Simulation summary

amorphous HfO2 with 6.7 OH per 100 Å² of surface, reaction O-H* + Mo(NtBu)2(NMe2)2 → O-Mo(NtBu)2(NMe2)* + HNMe2 (Mo(NtBu)2(NMe2)2 = bis(tert-butylimido)bis(dimethylamido)molybdenum), supercell area 2.39 nm², p_gas = 10 Pa
functional: transition-state theory on rev-vdW-DF2//r²SCAN+rVV10
remark: this method missed its lab check on sticking probabilities; one patch of a glass that a learned potential made
log10 of the net rate per site in s⁻¹ at 150 °C, ignoring competing reactions: 4.1
log10 of the net rate per site in s⁻¹ at 250 °C, ignoring competing reactions: 3.4
log10 of the net rate per site in s⁻¹ at 350 °C, ignoring competing reactions: 2.0
log10 of the net rate per site in s⁻¹ at 450 °C, ignoring competing reactions: 0.9

bare TiN(100) surface, reaction Mo(CO)6 → Mo(CO)5* + CO* at a full inhibitor layer of (dimethylamino)dimethyl(octyl)silane (bound by SiMe2(nOct)(NMe2) → SiC12H28N* + ½ H2; 1.1 per nm²), supercell area 1.78 nm², p_gas = 10 Pa
functional: transition-state theory on r²SCAN+rVV10
remark: not checked against measurements; from a constrained structure, not a true saddle; its electronic state is in doubt; the product can fall back, so it assumes a further step that takes 1 s; with estimated vibrations
log10 of the net rate per site in s⁻¹ at 150 °C, ignoring competing reactions: -2.5
log10 of the net rate per site in s⁻¹ at 250 °C, ignoring competing reactions: -4.9
log10 of the net rate per site in s⁻¹ at 350 °C, ignoring competing reactions: -6.6

amorphous SiO2 with 4.1 OH per 100 Å² of surface, reaction O-H* + Ni(dmap)2 → O-Ni(dmap)* + Hdmap (Ni(dmap)2 = bis(1-dimethylamino-2-propoxo)nickel), supercell area 1.45 nm², p_gas = 10 Pa
functional: transition-state theory on rev-vdW-DF2//r²SCAN+rVV10
remark: this method missed its lab check on sticking probabilities; a spin crossing wasn't calculated; a structure isn't fully relaxed; an unconfirmed saddle; its electronic state is in doubt; one patch of a glass that a learned potential made; the path was followed in a higher electronic state; the slab has a lower form; with estimated vibrations
log10 of the net rate per site in s⁻¹ at 150 °C, ignoring competing reactions: -1.5
log10 of the net rate per site in s⁻¹ at 250 °C, ignoring competing reactions: 2.6
log10 of the net rate per site in s⁻¹ at 350 °C, ignoring competing reactions: 3.9
log10 of the net rate per site in s⁻¹ at 450 °C, ignoring competing reactions: 3.2